First-principles data

r²SCAN+rVV10 gives the reaction Ta-O-H* + TiCl4 → Ta-O-TiCl3* + HCl (next cycle's ligand exchange; following O-H* + TaCl5 → O-TaCl4* + HCl and then O-TaCl4* + H2O → O-TaCl3(OH)* + HCl and then O-TaCl3(OH)* + H2O → O-TaCl2(OH)2* + HCl and then O-TaCl2(OH)2* + H2O → O-TaCl(OH)3* + HCl and then O-TaCl(OH)3* + H2O → O-Ta(OH)4* + HCl; the grafted Ta is bonded to one O and one OH of the surface) on OH-terminated α-cristobalite SiO2(101) with 4.9 OH nm⁻² as single silanols (in-plane supercell area of 1.63 nm²) a post-reaction bond distance R(Ti-O) of the newly formed bond of 1.82 Å.